DFT results

Q: What does HSE06 give for the (100) monoclinic AlGa2In2N5 surface [C2] (11.1 Å thick film)?
A: The E_vac − E_CBM is 3.24 eV.

Q: What does HISS give for the (11-20) trigonal Ca2RaAs2 surface [P-3m1] (7.3 Å thick film)?
A: The E_vac − E_CBM is 2.69 eV.

Task: estimate the vdW-DF-C09 result for the (001) monoclinic GaNaAs surface [C2/m] (7.1 Å thick film).
Answer: E_vac − E_CBM 2.30 eV

Q: What does HSE06 give for a film with its surfaces parallel to the (110) planes of strontium pyrovanadate (about 12 Å thick, orientation given in the ordered crystal's axes, with sulfur in place of the outermost oxygen)?
A: The E_vac − E_CBM is 3.59 eV.

Q: What does HLE16 give for a 2D sheet of α-magnesium dichloride (layer count 1)?
A: The E_vac − E_CBM is 2.52 eV.

Q: What does HSE12s give for a 2D sheet of monoclinic SnKFBr2 [P21/m] (layer count 1)?
A: The E_vac − E_CBM is 2.53 eV.

Q: What does r2SCAN+D3(BJ)-ATM give for the (100) tetragonal ZnHg2STe2 surface [I-4m2] (8.7 Å thick film)?
A: The E_vac − E_CBM is 4.35 eV.

Q: What does HSE06 give for the (010) orthorhombic Pb4SrSe5 surface [Immm] (9.2 Å thick film)?
A: The E_vac − E_CBM is 3.17 eV.

Q: What does PBEsol give for the (11-20) hexagonal lead sulphide surface [P63/mmc] (12.2 Å thick film)?
A: The E_vac − E_CBM is 3.82 eV.
In the lab, PbS (Fm-3m) shows an electron affinity of 4.6 eV (300 K).

Q: What does PBEsol give for the (110) surface of CuAsO4 [I41md] (4.5 Å film)?
A: The E_vac − E_CBM is 7.27 eV.

Q: What does HSE06 give for the (100) orthorhombic CsHO surface [Pnma] (4.4 Å thick film)?
A: The E_vac − E_CBM is 0.71 eV.

Q: What does HSE06 give for the (100) surface of Ca2Pb [Pnma] (7.4 Å film)?
A: The E_vac − E_CBM is 2.56 eV.

Task: estimate the LDA result for the (0001) ilmenite zinc metastannate surface (14.0 Å thick film).
Answer: E_vac − E_CBM 5.48 eV

Q: What does PBEsol give for the (10-10) hexagonal SnGe surface [P63mc] (7.5 Å thick hydrogen-passivated film)?
A: The E_vac − E_CBM is 3.72 eV.

Task: estimate the r²SCAN result for the (11-20) trigonal PbCs2F6 surface [P-3m1] (9.6 Å thick film).
Answer: E_vac − E_CBM 4.49 eV

Q: What does HSE06 give for the (010) monoclinic HgAg2GeSeTe3 surface [Cm] (13.3 Å thick film)?
A: The E_vac − E_CBM is 4.65 eV.